Computed values

Crystal & Symmetry & Theory & Remark & E$_f$ [eV atom⁻¹] \\
\hline
TiNb2MoSi8 & C222 & PBE & doubtful: it includes the strain energy of another functional's geometry & -0.50 \\
Si$_4$TaW & C2/m & PBE & - & -0.37 \\
Ge$_3$La$_3$Sc & P$\bar{6}$m2 & PW91 & doubtful: it includes the strain energy of another functional's geometry & -0.73 \\
AsCa$_2$P$_5$ & Cm & TPSS & doubtful: it includes the strain energy of another functional's geometry & -0.68 \\
Cr$_2$Hf & P6$_3$/mmc & PBEsol & - & -0.09 \\
S$_2$Te$_3$Zn$_5$ & R3m & AM05 & doubtful: it includes the strain energy of another functional's geometry & -0.48 \\
K$_4$P$_{12}$Si$_9$Sn$_3$ & Pm & PBE & - & -0.23 \\
NaLiNb2O6 & R3 & MACE-MPA-0 (machine-learned potential) & - & -2.60 \\